Relaxed structures from a DFT study of randomly placed Ga atoms on Al sites in NiAl (Pm-3m); 25.0 per 100 lattice sites, or 50% of the Al sites

They can include metastable forms, forms that only their symmetry keeps from distorting, and reference structures, such as a clean host or a free molecule. Many lattices were held, and may come from another functional. Learned potentials proposed many of the starting structures, and made any amorphous part.

A periodic cell (53 Al, 53 Ga and 106 Ni atoms), relaxed in PBEsol with the lattice free:
212
Lattice="0.0025 -11.4906 5.7265 2.8638 -5.7406 -11.4425 14.3337 2.8702 2.8645" pbc="T T T"
Ga 4.317 -7.195 -10.011
Ni 2.864 -8.617 -8.582
Ni 5.734 -8.612 -8.585
Ni 2.862 -5.751 -8.593
Ni 5.733 -5.744 -8.58
Ni 8.599 -5.736 -8.578
Ni 11.463 -5.747 -8.588
Al 4.291 -10.044 -7.162
Ga 7.167 -10.028 -7.167
Al 7.156 -7.172 -7.161
Ga 12.908 -7.18 -7.156
Al 4.292 -12.918 -7.143
Al 4.298 -7.177 -7.145
Ga 10.02 -7.176 -7.133
Al 4.294 -4.312 -7.147
Ga 7.164 -4.304 -7.13
Al 10.034 -4.309 -7.146
Ga 12.875 -4.3 -7.148
Ga 15.754 -4.325 -7.149
Ni 5.723 -14.356 -5.71
Ni 2.867 -14.349 -5.725
Ni 2.861 -11.481 -5.726
Ni 5.734 -11.475 -5.719
Ni 8.605 -11.482 -5.725
Ni 11.459 -11.483 -5.719
Ni 2.857 -8.608 -5.732
Ni 5.736 -8.611 -5.722
Ni 8.602 -8.618 -5.715
Ni 11.461 -8.617 -5.718
Ni 14.335 -8.618 -5.719
Ni 17.192 -8.612 -5.711
Ni 2.866 -5.752 -5.721
Ni 5.721 -5.741 -5.722
Ni 8.598 -5.744 -5.717
Ni 11.474 -5.748 -5.713
Ni 14.323 -5.745 -5.718
Ni 2.868 -2.883 -5.722
Ni 5.722 -2.868 -5.718
Ni 8.6 -2.869 -5.706
Ni 11.451 -2.864 -5.705
Ni 14.337 -2.862 -5.729
Ga 4.298 -15.797 -4.286
Ga 7.169 -15.802 -4.287
Ga 10.04 -15.771 -4.271
Ga 4.302 -12.914 -4.284
Al 7.174 -12.919 -4.276
Al 10.022 -12.911 -4.298
Ga 12.899 -12.903 -4.283
Ga 7.189 -10.065 -4.285
Al 12.896 -10.052 -4.274
Al 15.761 -10.05 -4.284
Ga 4.285 -10.027 -4.308
Al 10.046 -10.05 -4.291
Al 4.292 -7.175 -4.289
Ga 7.164 -7.165 -4.304
Al 10.035 -7.191 -4.274
Ga 12.901 -7.197 -4.284
Al 15.767 -7.178 -4.291
Ga 1.437 -4.329 -4.267
Al 4.306 -4.312 -4.293
Al 7.152 -4.296 -4.278
Ga 10.024 -4.333 -4.285
Ga 12.917 -4.283 -4.29
Al 15.771 -4.317 -4.285
Ga 10.032 -1.42 -4.267
Al 12.904 -1.42 -4.275
Ga 15.769 -1.442 -4.291
Ni 2.869 -14.356 -2.858
Ni 5.734 -14.361 -2.853
Ni 8.587 -14.365 -2.86
Ni 11.475 -14.349 -2.855
Ni 2.867 -11.484 -2.863
Ni 5.729 -11.481 -2.858
Ni 14.333 -11.481 -2.857
Ni 2.859 -8.616 -2.861
Ni 5.744 -8.62 -2.861
Ni 8.598 -8.61 -2.852
Ni 11.47 -8.616 -2.852
Ni 14.334 -8.621 -2.855
Ni 2.874 -5.756 -2.858
Ni 5.732 -5.75 -2.861
Ni 8.596 -5.747 -2.854
Ni 11.48 -5.744 -2.851
Ni 14.326 -5.742 -2.857
Ni 2.871 -2.878 -2.851
Ni 5.726 -2.874 -2.854
Ni 8.606 -2.886 -2.863
Ni 11.466 -2.875 -2.858
Ni 14.339 -2.869 -2.852
Ni 14.328 -14.352 -2.85
Ni 8.608 -11.491 -2.849
Ni 11.458 -11.486 -2.848
Al 4.294 -12.935 -1.419
Al 7.151 -12.929 -1.425
Ga 10.015 -12.947 -1.44
Ga 12.895 -12.906 -1.399
Ga 15.769 -12.907 -1.444
Ga 1.415 -10.069 -1.442
Ga 7.171 -10.072 -1.406
Al 12.912 -10.058 -1.419
Ga 4.297 -10.049 -1.428
Ga 10.049 -10.031 -1.423
Al 15.762 -10.038 -1.427
Ga 1.434 -7.168 -1.442
Al 4.3 -7.192 -1.428
Ga 7.166 -7.17 -1.424
Al 10.036 -7.168 -1.431
Ga 12.904 -7.194 -1.404
Al 15.759 -7.179 -1.438
Al 1.425 -4.297 -1.416
Ga 4.304 -4.333 -1.426
Al 7.176 -4.314 -1.431
Al 10.025 -4.316 -1.424
Ga 12.902 -4.292 -1.407
Al 15.771 -4.323 -1.433
Ga 7.187 -1.455 -1.446
Al 10.042 -1.452 -1.426
Al 1.424 -1.432 -1.428
Ga 4.283 -1.432 -1.427
Al 12.895 -1.437 -1.423
Ni 2.871 -11.482 0.006
Ni 5.726 -11.5 0.007
Ni 8.607 -11.498 0.005
Ni 11.46 -11.487 0.012
Ni 14.345 -11.482 0.012
Ni 2.855 -8.62 0.004
Ni 5.734 -8.621 0.005
Ni 8.595 -8.617 0.008
Ni 11.482 -8.626 0.012
Ni 14.333 -8.632 0.01
Ni 5.731 -5.761 0.012
Ni 8.596 -5.752 0.016
Ni 2.867 -5.749 0.004
Ni 11.477 -5.747 0.007
Ni 14.331 -5.745 0.009
Ni 2.873 -2.88 -0.004
Ni 5.728 -2.871 -0.009
Ni 8.6 -2.88 0.006
Ni 11.473 -2.871 0.006
Ni 14.329 -2.868 0.017
Ni 2.858 0 0.003
Ni 5.745 0.008 -0.014
Ni 8.59 0.006 0
Ni 11.475 -0.001 -0.003
Ni 14.337 0.001 0.008
Ga 1.463 -12.929 1.437
Al 4.308 -12.935 1.43
Al 7.156 -12.927 1.428
Ga 4.317 -10.052 1.437
Al 7.176 -10.07 1.438
Al 10.036 -10.056 1.435
Al 12.908 -10.059 1.435
Al 15.776 -10.055 1.431
Al 4.294 -7.18 1.426
Ga 10.054 -7.203 1.417
Al 1.437 -4.309 1.432
Al 4.293 -4.309 1.426
Ga 7.146 -4.312 1.433
Ga 10.047 -4.313 1.419
Al 4.304 -1.44 1.432
Ga 7.15 -1.429 1.425
Ga 10.05 -1.433 1.41
Al 12.912 -1.434 1.438
Ga 10.05 1.438 1.431
Al 12.907 1.438 1.435
Ga 1.42 -10.049 1.455
Ga 1.437 -7.163 1.452
Ga 7.148 -7.208 1.46
Al 12.906 -7.185 1.457
Al 12.906 -4.311 1.453
Ni 2.866 -11.484 2.867
Ni 5.738 -11.495 2.874
Ni 8.592 -11.492 2.866
Ni 11.479 -11.49 2.873
Ni 14.348 -11.495 2.874
Ni 2.864 -8.617 2.87
Ni 5.719 -8.622 2.878
Ni 8.608 -8.621 2.86
Ni 11.474 -8.625 2.868
Ni 14.338 -8.624 2.874
Ni 8.601 -5.751 2.85
Ni 2.872 -5.737 2.868
Ni 5.726 -5.747 2.866
Ni 11.467 -5.747 2.867
Ni 14.341 -5.741 2.872
Ni 5.736 -2.861 2.855
Ni 8.595 -2.866 2.851
Ni 11.47 -2.877 2.862
Ni 14.335 -2.871 2.869
Ni 11.466 -0.003 2.859
Ni 14.332 -0.003 2.867
Ni 14.328 2.862 2.865
Al 1.418 -10.055 4.301
Ga 4.277 -10.054 4.302
Ga 10.034 -10.075 4.283
Ga 12.909 -10.053 4.298
Ga 7.173 -10.031 4.283
Ga 4.295 -7.178 4.302
Al 7.169 -7.172 4.304
Ga 10.032 -7.183 4.291
Al 12.901 -7.171 4.298
Al 7.172 -4.314 4.294
Ga 10.028 -4.309 4.302
Al 12.899 -4.312 4.297
Al 12.908 -1.45 4.293
Ni 5.734 -8.614 5.727
Ni 8.609 -8.613 5.728
Ni 11.467 -8.616 5.725
Ni 14.333 -8.623 5.734
Ni 11.47 -5.744 5.726
Ni 14.328 -5.741 5.737
Al 12.909 -7.185 7.147

A periodic cell (53 Al, 53 Ga and 106 Ni atoms), relaxed in PBEsol with the lattice free:
212
Lattice="-2.8693 5.7325 -11.4455 2.8695 -11.4631 -5.7218 -14.3659 -2.8715 0.0023" pbc="T T T"
Ga -12.956 -7.172 -15.734
Ga -10.053 -7.167 -15.729
Ga -7.165 -7.163 -15.744
Al -4.312 -7.177 -15.733
Al -7.175 -4.287 -15.74
Ga -4.307 -4.311 -15.732
Al -1.442 -4.301 -15.74
Ni -11.496 -8.604 -14.31
Ni -8.618 -8.596 -14.305
Ni -14.369 -5.737 -14.305
Ni -11.496 -5.728 -14.321
Ni -8.613 -5.729 -14.301
Ni -5.741 -5.74 -14.299
Ni -2.876 -5.737 -14.301
Ni -0.004 -5.73 -14.286
Ni -14.366 -2.855 -14.312
Ni -11.489 -2.865 -14.311
Ni -8.62 -2.866 -14.301
Ni -5.746 -2.854 -14.308
Ni -2.872 -2.856 -14.315
Ga -12.914 -10.031 -12.852
Al -10.058 -10.027 -12.877
Al -10.058 -7.17 -12.881
Ga -7.187 -7.168 -12.857
Al -4.309 -7.163 -12.871
Ga -1.454 -7.184 -12.871
Ga -12.911 -7.149 -12.862
Al -12.928 -4.296 -12.87
Ga -10.072 -4.304 -12.865
Ga -7.163 -4.293 -12.879
Al -4.305 -4.302 -12.88
Ga -1.455 -4.288 -12.876
Al -15.81 -1.434 -12.873
Ga -12.929 -1.433 -12.876
Al -10.061 -1.434 -12.884
Ga -7.2 -1.412 -12.88
Ga -4.305 -1.43 -12.877
Ga -1.416 -1.415 -12.876
Al -7.173 1.445 -12.873
Al -4.301 1.43 -12.877
Ni -2.876 -5.735 -11.45
Ni -0.001 -5.722 -11.452
Ni -5.749 0.006 -11.45
Ni -11.484 -8.595 -11.437
Ni -8.632 -8.604 -11.44
Ni -5.751 -8.605 -11.445
Ni -2.872 -8.608 -11.429
Ni 0.005 -8.599 -11.438
Ni -14.363 -5.735 -11.44
Ni -11.497 -5.725 -11.439
Ni -8.613 -5.719 -11.448
Ni -5.745 -5.737 -11.447
Ni -14.361 -2.865 -11.436
Ni -11.5 -2.871 -11.44
Ni -8.614 -2.871 -11.449
Ni -5.747 -2.857 -11.449
Ni -2.87 -2.851 -11.439
Ni -14.36 -0.01 -11.435
Ni -11.492 -0.011 -11.44
Ni -8.617 0.003 -11.439
Ni -2.867 -0.001 -11.441
Ni -14.358 2.86 -11.43
Ni -11.493 2.868 -11.431
Ni -8.61 2.861 -11.438
Ni -5.749 2.857 -11.442
Ni -2.875 2.864 -11.447
Ga -10.062 -10.055 -10.012
Al -12.926 -10.029 -10.009
Al -7.189 -10.038 -10.009
Ga -4.331 -10.035 -9.998
Al -12.939 -7.171 -10.012
Al -7.175 -7.167 -10.008
Al -4.322 -7.171 -10.019
Ga -10.053 -7.149 -10.032
Ga -1.435 -7.149 -10.017
Al -12.917 -4.305 -10.015
Al -10.056 -4.294 -10.002
Al -7.187 -4.297 -10.016
Ga -4.31 -4.31 -10.037
Al -1.431 -4.294 -10.005
Al -12.937 -1.446 -10.009
Ga -10.05 -1.439 -10.028
Al -7.184 -1.435 -10.013
Ga -4.328 -1.42 -10.012
Ga -1.415 -1.435 -9.994
Ga -15.806 1.415 -10.01
Ga -12.908 1.407 -10.002
Al -10.042 1.424 -10.005
Al -7.179 1.426 -10.019
Al -4.306 1.434 -10.019
Al -1.443 1.431 -10.022
Ga -4.316 4.306 -10.015
Ni -11.492 -11.481 -8.579
Ni -8.61 -11.471 -8.587
Ni -5.756 -11.472 -8.578
Ni -11.48 -8.59 -8.586
Ni -8.619 -8.602 -8.59
Ni -5.755 -8.602 -8.582
Ni -2.875 -8.606 -8.592
Ni -0.004 -8.589 -8.585
Ni -11.487 -5.743 -8.581
Ni -8.623 -5.74 -8.594
Ni -5.741 -5.74 -8.591
Ni -2.879 -5.731 -8.591
Ni -0.006 -5.731 -8.582
Ni -14.364 -2.865 -8.581
Ni -11.49 -2.863 -8.584
Ni -8.619 -2.868 -8.589
Ni -5.736 -2.875 -8.58
Ni -2.884 -2.869 -8.584
Ni 0.003 -2.875 -8.581
Ni -14.377 -0.009 -8.579
Ni -11.48 -0.018 -8.576
Ni -8.613 -0.006 -8.576
Ni -5.744 0.004 -8.583
Ni -2.879 -0.006 -8.592
Ni -8.619 2.863 -8.579
Ni -5.74 2.863 -8.595
Ni -2.874 2.868 -8.583
Ga -10.036 -12.893 -7.161
Ga -12.91 -10.035 -7.17
Al -10.04 -10.034 -7.151
Al -7.186 -10.038 -7.159
Al -1.452 -10.041 -7.152
Ga 1.413 -10.032 -7.152
Al -7.174 -7.181 -7.156
Al -4.318 -7.182 -7.156
Ga -1.462 -7.165 -7.157
Ga -12.925 -4.301 -7.174
Al -10.056 -4.306 -7.153
Ga -7.196 -4.322 -7.179
Ga -7.17 -1.438 -7.152
Al -1.439 -1.447 -7.155
Al -4.303 1.43 -7.161
Ga -1.457 1.413 -7.155
Ga -7.163 1.452 -7.17
Al -4.315 -10.033 -7.142
Ga -12.945 -7.173 -7.148
Ga -10.035 -7.168 -7.134
Ga -4.293 -4.32 -7.14
Al -1.44 -4.291 -7.15
Ga -10.049 -1.456 -7.132
Ga -12.935 -1.42 -7.15
Ga -4.297 -1.419 -7.129
Ga -10.073 1.428 -7.15
Ni -11.493 -11.475 -5.731
Ni -8.62 -11.466 -5.709
Ni -5.745 -11.466 -5.72
Ni -2.875 -11.462 -5.724
Ni -0.015 -11.469 -5.725
Ni -11.494 -8.594 -5.724
Ni -8.611 -8.599 -5.717
Ni -5.744 -8.596 -5.727
Ni -2.883 -8.601 -5.717
Ni -0.012 -8.59 -5.725
Ni -11.493 -5.736 -5.725
Ni -8.614 -5.733 -5.718
Ni -5.749 -5.739 -5.727
Ni -2.878 -5.733 -5.715
Ni -0.005 -5.739 -5.725
Ni -14.364 -2.873 -5.724
Ni -11.495 -2.872 -5.722
Ni -8.61 -2.877 -5.723
Ni -5.745 -2.877 -5.729
Ni -2.876 -2.873 -5.717
Ni 0 -2.861 -5.723
Ni -14.375 -0.014 -5.717
Ni -11.49 -0.013 -5.718
Ni -8.614 0 -5.73
Ni -5.751 0.008 -5.714
Ni -2.87 -0.005 -5.714
Ga -10.064 -10.015 -4.293
Ga -7.165 -10.017 -4.301
Al -12.934 -7.167 -4.284
Al -10.055 -7.152 -4.29
Al -7.182 -7.163 -4.291
Al -4.331 -7.16 -4.296
Ga 1.441 -7.165 -4.301
Ga -1.457 -7.149 -4.291
Ga -12.913 -4.301 -4.291
Al -10.053 -4.298 -4.296
Ga -7.181 -4.299 -4.293
Al -4.305 -4.303 -4.279
Al -1.432 -4.296 -4.293
Al -12.928 -1.445 -4.289
Al -10.049 -1.443 -4.286
Al -7.186 -1.437 -4.288
Al -4.329 -1.449 -4.28
Ga -1.448 -1.432 -4.306
Ga -4.287 1.414 -4.289
Al -1.424 1.436 -4.285
Ni -11.486 -5.736 -2.863
Ni -8.62 -5.728 -2.861
Ni -5.759 -5.723 -2.86
Ni -2.878 -5.722 -2.858
Ni 0.004 -5.727 -2.865
Ni -11.479 -2.872 -2.859
Ni -8.619 -2.866 -2.858
Ni -5.754 -2.869 -2.855
Ni -2.88 -2.873 -2.863
Ni -0.001 -2.863 -2.866
Ni -5.752 -0.005 -2.861
Ni -2.879 -0.012 -2.857
Ni -14.365 -2.878 -2.85
Ga -12.908 -4.318 -1.425
Al -10.05 -4.293 -1.428
Ga -7.189 -4.297 -1.405
Ga -1.457 -1.451 -1.431
Al -10.046 -1.437 -1.431
Al -7.184 -1.426 -1.433
Al -4.328 -1.438 -1.429
Ni -0.003 -0.002 -0.016

A periodic cell (53 Al, 53 Ga and 106 Ni atoms), relaxed in PBEsol with the lattice free:
212
Lattice="-0.0011 -5.7353 11.466 -8.6276 8.6024 5.7335 -11.5043 -8.6039 -2.8659" pbc="T T T"
Ga -12.968 -7.182 -1.456
Ga -10.069 -7.166 -1.428
Ni -11.511 -8.598 -0.004
Ni -14.385 -5.729 0
Ni -11.505 -5.732 -0.001
Ni -8.616 -5.744 0.005
Ni -8.625 -2.867 -0.005
Ni -5.756 -2.858 0.002
Ga -12.943 -7.149 1.429
Al -12.932 -4.295 1.44
Al -10.069 -4.311 1.426
Al -4.32 -4.301 1.445
Ga -12.934 -1.439 1.416
Ga -10.039 -1.447 1.422
Al -7.183 -1.435 1.432
Al -1.432 -1.435 1.425
Al -4.311 1.43 1.428
Ga -10.07 -7.166 1.451
Ga -15.816 -4.305 1.455
Ga -7.191 -4.284 1.453
Ga -4.314 -1.431 1.454
Ni -14.37 0.001 2.85
Ni -11.507 -8.607 2.865
Ni -8.643 -8.606 2.868
Ni -14.384 -5.743 2.872
Ni -11.512 -5.734 2.874
Ni -8.615 -5.749 2.868
Ni -5.75 -5.742 2.872
Ni -17.253 -2.86 2.869
Ni -14.389 -2.854 2.864
Ni -11.495 -2.867 2.871
Ni -8.629 -2.867 2.876
Ni -5.74 -2.873 2.877
Ni -2.884 -2.873 2.875
Ni -17.273 0.005 2.863
Ni -11.501 0.001 2.86
Ni -8.628 0.005 2.871
Ni -5.757 0.001 2.883
Ni -2.867 -0.001 2.869
Ni -8.623 2.864 2.857
Ni -5.752 2.865 2.874
Al -12.936 -10.046 4.296
Al -10.084 -10.037 4.298
Ga -12.946 -7.189 4.307
Al -10.058 -7.182 4.314
Al -7.188 -7.17 4.307
Al -15.818 -4.3 4.302
Ga -12.964 -4.3 4.293
Ga -10.05 -4.326 4.281
Al -7.174 -4.315 4.3
Al -4.31 -4.312 4.306
Ga -7.177 -1.452 4.303
Ga -1.431 -1.451 4.293
Al -18.699 -1.434 4.31
Al -15.833 -1.434 4.307
Ga -12.959 -1.415 4.294
Ga -10.064 -1.415 4.315
Al -4.306 -1.442 4.301
Ga -15.794 1.407 4.28
Al -12.931 1.433 4.293
Al -10.075 1.439 4.31
Ga -4.313 1.419 4.298
Ga -7.215 1.454 4.323
Ga -12.949 4.286 4.323
Ga -10.049 4.307 4.281
Al -7.189 4.301 4.303
Ni -11.506 -11.475 5.721
Ni -14.383 -8.608 5.742
Ni -11.503 -8.604 5.74
Ni -8.639 -8.61 5.734
Ni -14.386 -5.742 5.733
Ni -11.51 -5.736 5.726
Ni -8.63 -5.733 5.736
Ni -5.752 -5.74 5.731
Ni -17.257 -2.862 5.736
Ni -14.387 -2.862 5.726
Ni -11.507 -2.875 5.713
Ni -8.639 -2.874 5.729
Ni -5.734 -2.869 5.724
Ni -2.872 -2.874 5.732
Ni -17.26 -0.001 5.734
Ni -14.374 -0.003 5.741
Ni -11.504 0.001 5.738
Ni -8.629 -0.001 5.741
Ni -5.763 0.006 5.729
Ni -2.865 0.002 5.722
Ni -14.395 2.859 5.741
Ni -11.493 2.872 5.728
Ni -8.64 2.881 5.749
Ni -5.745 2.858 5.738
Ni -11.51 5.739 5.73
Ni -8.636 5.726 5.745
Ga -4.317 -7.167 7.15
Ga -7.171 -4.278 7.144
Ga -4.31 -1.422 7.146
Ga -12.926 -10.056 7.154
Al -10.07 -10.034 7.17
Al -15.826 -7.172 7.171
Ga -12.948 -7.155 7.185
Al -10.072 -7.174 7.167
Ga -7.208 -7.173 7.168
Ga -15.814 -4.297 7.167
Al -12.946 -4.298 7.169
Ga -10.094 -4.296 7.177
Al -4.297 -4.298 7.162
Al -1.437 -4.298 7.169
Ga -12.936 -1.455 7.163
Al -18.693 -1.441 7.163
Al -15.826 -1.439 7.158
Al -10.061 -1.437 7.17
Al -7.197 -1.428 7.167
Ga -15.812 1.41 7.184
Ga -12.918 1.449 7.162
Al -10.055 1.423 7.166
Al -7.192 1.429 7.179
Al -4.32 1.433 7.175
Ga -10.088 4.303 7.185
Ga -7.168 4.3 7.166
Ni -11.509 -11.472 8.608
Ni -8.631 -11.479 8.611
Ni -14.379 -8.612 8.603
Ni -11.502 -8.601 8.599
Ni -8.637 -8.603 8.598
Ni -5.756 -8.614 8.596
Ni -17.256 -5.736 8.599
Ni -14.389 -5.735 8.609
Ni -11.504 -5.738 8.609
Ni -8.631 -5.724 8.591
Ni -5.754 -5.728 8.585
Ni -2.877 -5.737 8.595
Ni -17.269 -2.87 8.593
Ni -14.376 -2.866 8.608
Ni -11.511 -2.866 8.619
Ni -8.622 -2.873 8.592
Ni -5.745 -2.86 8.589
Ni -2.879 -2.867 8.593
Ni -14.368 -0.002 8.596
Ni -11.496 -0.002 8.598
Ni -8.624 -0.003 8.597
Ni -5.757 0 8.597
Ni -11.505 2.862 8.61
Ni -8.629 2.865 8.6
Ni -5.747 2.861 8.602
Ni -8.623 5.728 8.596
Al -10.065 -10.03 10.034
Ga -7.205 -10.025 10.038
Al -15.817 -7.163 10.026
Al -12.945 -7.171 10.037
Al -10.06 -7.168 10.019
Al -7.202 -7.161 10.035
Ga -4.327 -7.159 10.024
Al -18.699 -4.301 10.021
Al -15.83 -4.308 10.04
Ga -12.945 -4.32 10.042
Al -10.064 -4.309 10.037
Ga -7.179 -4.3 10.027
Al -4.308 -4.296 10.029
Al -1.455 -4.311 10.021
Ga -15.838 -1.43 10.009
Ga -12.941 -1.412 10.038
Ga -10.04 -1.439 10.036
Al -7.19 -1.43 10.027
Ga -4.331 -1.435 10.032
Al -12.944 1.44 10.035
Al -10.063 1.435 10.023
Al -7.188 1.434 10.031
Al -10.07 4.289 10.045
Al -7.198 4.297 10.037
Ga -12.926 -10.021 10.056
Ni -14.391 -8.602 11.474
Ni -11.486 -8.602 11.47
Ni -17.265 -5.73 11.464
Ni -14.387 -5.735 11.465
Ni -11.493 -5.743 11.467
Ni -8.626 -5.73 11.467
Ni -5.746 -5.737 11.462
Ni -2.889 -5.746 11.455
Ni -0.006 -5.733 11.462
Ni -17.263 -2.867 11.451
Ni -14.386 -2.864 11.457
Ni -11.506 -2.863 11.457
Ni -8.616 -2.88 11.475
Ni -5.755 -2.87 11.475
Ni -2.88 -2.86 11.464
Ni -14.392 -0.008 11.471
Ni -11.494 0.003 11.466
Ni -8.619 0.007 11.461
Ni -5.755 0.005 11.468
Ni -11.496 2.859 11.468
Ni -8.625 2.865 11.462
Ni -8.629 5.729 11.465
Ga -15.827 -7.148 12.9
Ga -18.697 -4.279 12.884
Al -15.812 -4.297 12.888
Al -12.95 -4.297 12.902
Ga -10.086 -4.283 12.904
Ga -7.17 -4.318 12.905
Ga -15.837 -1.458 12.9
Ga -12.929 -1.451 12.901
Al -10.063 -1.433 12.896
Ga -7.2 -1.417 12.904
Ga -4.318 -1.432 12.906
Ga -10.046 1.431 12.905
Al -7.175 1.445 12.892
Ni -14.379 -2.871 14.336
Ni -11.51 -2.864 14.342
Ni -11.513 -0.002 14.334
Ni -8.624 0.003 14.33
Ni -5.75 0.005 14.338
Ni -8.625 2.871 14.337
Al -10.068 1.436 15.773
Ga -7.211 1.418 15.773
